NH2 on unpassivated, bare Au(111), coverage 0.86 per nm², intact by vdW-DF2 (remark: may include a relaxation of the slab itself; the real surface's reconstruction is left out) => shortest N_ads–Au_surf bond distance 2.24 Å